{"formula": "AsNa2Tl", "sg": "P2_1/m", "xc": "GGA-PBEsol", "shear modulus (Hill average) [GPa]": 11.89, "Young's modulus (Hill average) [GPa]": 30.05, "Poisson's ratio (Hill average)": 0.264, "longitudinal speed of sound in a polycrystal [km/s]": 2.646, "transverse speed of sound in a polycrystal [km/s]": 1.498, "elastic Debye temperature [K]": 168.5}
{"formula": "CsRbSe", "sg": "P4/nmm", "xc": "r²SCAN", "shear modulus (Hill average) [GPa]": 5.83, "Young's modulus (Hill average) [GPa]": 15.39, "elastic constant C11 [GPa]": 21.75, "elastic constant C12 [GPa]": 11.83, "elastic constant C13 [GPa]": 9.57, "elastic constant C33 [GPa]": 23.46}
{"formula": "CoMoRhTa", "sg": "Fmmm", "xc": "PET-OMat-S (machine-learned potential)", "shear modulus (Hill average) [GPa]": 66.66, "Young's modulus (Hill average) [GPa]": 182.9, "highest zone-centre vibration of the computed cell [cm⁻¹]": 246.3, "energy of mixing from Mo2RhCo and Ta2RhCo in the Pmmm structure [meV/atom]": -10.5, "Poisson's ratio (Hill average)": 0.372, "longitudinal speed of sound in a polycrystal [km/s]": 5.099}
{"formula": "Hf5CoZn4", "sg": "P4/mmm", "xc": "SevenNet-l3i5 (machine-learned potential)", "remark": "doubtful: it relaxed to a cell whose proportions differ from the given one's by over 8%", "shear modulus (Hill average) [GPa]": 22.59, "Young's modulus (Hill average) [GPa]": 63.91, "elastic constant C11 [GPa]": 159.0, "elastic constant C12 [GPa]": 108.3, "elastic constant C13 [GPa]": 114.7, "elastic constant C33 [GPa]": 134.0}
{"formula": "Br3CdCl3RbSb", "sg": "P1", "xc": "PET-OMat-S (machine-learned potential)", "shear modulus (Hill average) [GPa]": 4.09, "Young's modulus (Hill average) [GPa]": 10.96, "highest zone-centre vibration of the computed cell [cm⁻¹]": 216.5, "energy of mixing from RbCdSbCl6 and RbCdSbBr6 in the P312 structure [meV/atom]": -0.030, "Poisson's ratio (Hill average)": 0.341, "longitudinal speed of sound in a polycrystal [km/s]": 2.256}
{"formula": "Ti6CoCu5", "sg": "C2/m", "xc": "EAM (force field)", "shear modulus (Hill average) [GPa]": 34.29, "Young's modulus (Hill average) [GPa]": 93.69, "Poisson's ratio (Hill average)": 0.366, "longitudinal speed of sound in a polycrystal [km/s]": 5.080, "transverse speed of sound in a polycrystal [km/s]": 2.335, "elastic Debye temperature [K]": 320.4}
{"formula": "Cu3SbSe2Te2", "sg": "C2", "xc": "PET-OMAD-S (machine-learned potential)", "shear modulus (Hill average) [GPa]": 17.05, "Young's modulus (Hill average) [GPa]": 46.70, "highest zone-centre vibration of the computed cell [cm⁻¹]": 212.0, "energy of mixing from Cu3SbSe4 and Cu3SbTe4 in the I-42m structure [meV/atom]": 1.752, "Poisson's ratio (Hill average)": 0.370, "longitudinal speed of sound in a polycrystal [km/s]": 3.670}
{"formula": "LiCu2AgCl4", "sg": "I-4", "xc": "PET-OMAD-S (machine-learned potential)", "shear modulus (Hill average) [GPa]": 3.28, "Young's modulus (Hill average) [GPa]": 9.59, "highest zone-centre vibration of the computed cell [cm⁻¹]": 324.3, "energy of mixing from LiAg3Cl4 and LiCu3Cl4 in the I-42m structure [meV/atom]": 2.769, "Poisson's ratio (Hill average)": 0.461, "longitudinal speed of sound in a polycrystal [km/s]": 3.404}
{"formula": "MnNi2Cu", "sg": "I4/mmm", "xc": "PET-OMat-S (machine-learned potential)", "shear modulus (Hill average) [GPa]": 72.67, "Young's modulus (Hill average) [GPa]": 167.9, "elastic constant C11 [GPa]": 134.7, "elastic constant C12 [GPa]": 32.69, "elastic constant C13 [GPa]": 66.38, "elastic constant C33 [GPa]": 138.1}
{"formula": "C3Hf2NbW", "sg": "P-1", "xc": "PET-OMAD-S (machine-learned potential)", "shear modulus (Hill average) [GPa]": 155.4, "Young's modulus (Hill average) [GPa]": 378.8, "highest zone-centre vibration of the computed cell [cm⁻¹]": 701.3, "energy of mixing from Hf2W2C3 and Hf2Nb2C3 in the C2/m structure [meV/atom]": -6.531, "Poisson's ratio (Hill average)": 0.219, "longitudinal speed of sound in a polycrystal [km/s]": 5.888}
{"formula": "Al2CsKTe4", "sg": "C2", "xc": "PET-OMAD-S (machine-learned potential)", "shear modulus (Hill average) [GPa]": 4.98, "Young's modulus (Hill average) [GPa]": 13.20, "highest zone-centre vibration of the computed cell [cm⁻¹]": 348.0, "Poisson's ratio (Hill average)": 0.324, "longitudinal speed of sound in a polycrystal [km/s]": 2.172, "transverse speed of sound in a polycrystal [km/s]": 1.109}
{"formula": "FeCoPt6", "sg": "Fm-3m", "xc": "MACE-MPA-0 (machine-learned potential)", "shear modulus (Hill average) [GPa]": 95.91, "Young's modulus (Hill average) [GPa]": 255.0, "elastic constant C11 [GPa]": 340.3, "elastic constant C12 [GPa]": 203.7, "elastic constant C44 [GPa]": 120.4, "Poisson's ratio (Hill average)": 0.330}
{"formula": "Ag3Mg4", "sg": "I4/mmm", "xc": "MACE-MPA-0 (machine-learned potential)", "shear modulus (Hill average) [GPa]": 19.90, "Young's modulus (Hill average) [GPa]": 52.86, "elastic constant C11 [GPa]": 66.70, "elastic constant C12 [GPa]": 48.17, "elastic constant C13 [GPa]": 47.19, "elastic constant C33 [GPa]": 51.57}
{"formula": "Cd2Si2P3As", "sg": "C2", "xc": "PET-MAD-S 1.6 (machine-learned potential)", "shear modulus (Hill average) [GPa]": 37.96, "Young's modulus (Hill average) [GPa]": 97.21, "Poisson's ratio (Hill average)": 0.281}
{"formula": "HfMg2Zn3", "sg": "P4/mmm", "xc": "PET-OMAD-S (machine-learned potential)", "shear modulus (Hill average) [GPa]": 39.49, "Young's modulus (Hill average) [GPa]": 99.68, "elastic constant C11 [GPa]": 100.2, "elastic constant C12 [GPa]": 60.10, "elastic constant C13 [GPa]": 54.56, "elastic constant C33 [GPa]": 91.29}
{"formula": "AlN7Sc6", "sg": "C2/m", "xc": "SevenNet-l3i5+D3(BJ) (machine-learned potential)", "shear modulus (Hill average) [GPa]": 146.6, "Young's modulus (Hill average) [GPa]": 358.8, "Poisson's ratio (Hill average)": 0.224, "longitudinal speed of sound in a polycrystal [km/s]": 9.768, "transverse speed of sound in a polycrystal [km/s]": 5.828, "elastic Debye temperature [K]": 867.5}
{"formula": "Cu2CdHg3Ga2Se8", "sg": "C2", "xc": "PET-OMat-S (machine-learned potential)", "shear modulus (Hill average) [GPa]": 19.71, "Young's modulus (Hill average) [GPa]": 52.28, "highest zone-centre vibration of the computed cell [cm⁻¹]": 217.4, "energy of mixing from CuHg2GaSe4 and CuCd2GaSe4 in the I-42m structure [meV/atom]": 0.583, "Poisson's ratio (Hill average)": 0.326, "longitudinal speed of sound in a polycrystal [km/s]": 3.467}
{"formula": "MgTiZn", "sg": "P4/nmm", "xc": "PET-MAD-S 1.6 (machine-learned potential)", "shear modulus (Hill average) [GPa]": 36.55, "Young's modulus (Hill average) [GPa]": 92.28, "elastic constant C11 [GPa]": 94.76, "elastic constant C12 [GPa]": 53.35, "elastic constant C13 [GPa]": 51.34, "elastic constant C33 [GPa]": 82.63}
{"formula": "Zr3Cu4Al2", "sg": "C2/m", "xc": "MACE-MPA-0 (machine-learned potential)", "shear modulus (Hill average) [GPa]": 46.75, "Young's modulus (Hill average) [GPa]": 122.2, "Poisson's ratio (Hill average)": 0.307, "longitudinal speed of sound in a polycrystal [km/s]": 5.056, "transverse speed of sound in a polycrystal [km/s]": 2.670, "elastic Debye temperature [K]": 350.0}
{"formula": "Al2LaSc", "sg": "P4/mmm", "xc": "PET-OMat-S (machine-learned potential)", "shear modulus (Hill average) [GPa]": 31.14, "Young's modulus (Hill average) [GPa]": 79.88, "elastic constant C11 [GPa]": 69.41, "elastic constant C12 [GPa]": 57.08, "elastic constant C13 [GPa]": 50.80, "elastic constant C33 [GPa]": 99.06}
{"formula": "Ag4Ba3La", "sg": "P4/mmm", "xc": "MACE-MPA-0 (machine-learned potential)", "shear modulus (Hill average) [GPa]": 13.13, "Young's modulus (Hill average) [GPa]": 33.52, "elastic constant C11 [GPa]": 42.88, "elastic constant C12 [GPa]": 18.38, "elastic constant C13 [GPa]": 14.25, "elastic constant C33 [GPa]": 45.11}
{"formula": "Mo4Pd3Pt5", "sg": "C2", "xc": "EAM (force field)", "shear modulus (Hill average) [GPa]": 33.29, "Young's modulus (Hill average) [GPa]": 94.36, "highest zone-centre vibration of the computed cell [cm⁻¹]": 206.7, "energy of mixing from MoPt2 and MoPd2 in the Immm structure [meV/atom]": 15.18, "Poisson's ratio (Hill average)": 0.417, "longitudinal speed of sound in a polycrystal [km/s]": 3.951}
{"formula": "Pt2Co3Rh5Ni6", "sg": "Fmm2", "xc": "SevenNet-0 (machine-learned potential)", "shear modulus (Hill average) [GPa]": 66.72, "Young's modulus (Hill average) [GPa]": 181.7, "highest zone-centre vibration of the computed cell [cm⁻¹]": 259.4, "energy of mixing from PtCo4Ni3 and PtRh4Ni3 in the Pmm2 structure [meV/atom]": 8.194, "Poisson's ratio (Hill average)": 0.362, "longitudinal speed of sound in a polycrystal [km/s]": 5.126}
{"formula": "Ni3PtSi6V2", "sg": "Fmm2", "xc": "PET-OMat-S (machine-learned potential)", "shear modulus (Hill average) [GPa]": 57.53, "Young's modulus (Hill average) [GPa]": 154.2, "highest zone-centre vibration of the computed cell [cm⁻¹]": 393.5, "energy of mixing from VNi2Si3 and VPt2Si3 in the P-4m2 structure [meV/atom]": 7.430, "Poisson's ratio (Hill average)": 0.340, "longitudinal speed of sound in a polycrystal [km/s]": 6.159}
{"formula": "Ca6Cl6OS2", "sg": "P-31m", "xc": "MACE-MPA-0+D3(BJ) (machine-learned potential)", "shear modulus (Hill average) [GPa]": 15.86, "Young's modulus (Hill average) [GPa]": 40.10, "highest zone-centre vibration of the computed cell [cm⁻¹]": 314.9, "energy of mixing from Ca2SCl2 and Ca2OCl2 in the P-3m1 structure [meV/atom]": 23.00, "Poisson's ratio (Hill average)": 0.264}
{"formula": "BiSbSSe2", "sg": "Pm", "xc": "rVV10", "shear modulus (Hill average) [GPa]": 21.88, "Young's modulus (Hill average) [GPa]": 55.15, "highest zone-centre vibration of the computed cell [cm⁻¹]": 230.0, "energy of mixing from Sb2SSe2 and Bi2SSe2 in the R3m structure [meV/atom]": 0.577, "Poisson's ratio (Hill average)": 0.260}
{"formula": "Co8Cu4NiPd2Pt", "sg": "I4/mmm", "xc": "MACE-MPA-0 (machine-learned potential)", "shear modulus (Hill average) [GPa]": 82.93, "Young's modulus (Hill average) [GPa]": 214.5, "highest zone-centre vibration of the computed cell [cm⁻¹]": 242.3, "energy of mixing from Cu2PdCo4Ni and Cu2PdCo4Pt in the P4/mmm structure [meV/atom]": -3.249, "Poisson's ratio (Hill average)": 0.293, "longitudinal speed of sound in a polycrystal [km/s]": 5.267}
{"formula": "Au2BaBiIn", "sg": "I-4m2", "xc": "PET-OMat-S (machine-learned potential)", "shear modulus (Hill average) [GPa]": 17.21, "Young's modulus (Hill average) [GPa]": 46.67, "elastic constant C11 [GPa]": 76.76, "elastic constant C12 [GPa]": 36.78, "elastic constant C13 [GPa]": 44.99, "elastic constant C33 [GPa]": 78.98}
{"formula": "Rh8Sb2Zr", "sg": "Immm", "xc": "PET-OMAD-S (machine-learned potential)", "shear modulus (Hill average) [GPa]": 65.54, "Young's modulus (Hill average) [GPa]": 176.3, "Poisson's ratio (Hill average)": 0.345, "longitudinal speed of sound in a polycrystal [km/s]": 5.005, "transverse speed of sound in a polycrystal [km/s]": 2.436, "elastic Debye temperature [K]": 324.5}
{"formula": "Co3Ru5", "sg": "P3m1", "xc": "r²SCAN", "remark": "doubtful", "shear modulus (Hill average) [GPa]": 139.4, "Young's modulus (Hill average) [GPa]": 357.6, "elastic constant C11 [GPa]": 484.4, "elastic constant C12 [GPa]": 198.0, "elastic constant C13 [GPa]": 155.1, "elastic constant C33 [GPa]": 483.4}
{"formula": "C2MoN2Zr3", "sg": "Cm", "xc": "SevenNet-l3i5 (machine-learned potential)", "shear modulus (Hill average) [GPa]": 111.7, "Young's modulus (Hill average) [GPa]": 289.9, "Poisson's ratio (Hill average)": 0.298, "longitudinal speed of sound in a polycrystal [km/s]": 7.350, "transverse speed of sound in a polycrystal [km/s]": 3.942, "elastic Debye temperature [K]": 569.6}
{"formula": "Cu3Pd3Pt", "sg": "R-3", "xc": "EAM (force field)", "shear modulus (Hill average) [GPa]": 48.14, "Young's modulus (Hill average) [GPa]": 130.5, "elastic constant C11 [GPa]": 237.7, "elastic constant C12 [GPa]": 119.6, "elastic constant C13 [GPa]": 98.78, "elastic constant C33 [GPa]": 248.4}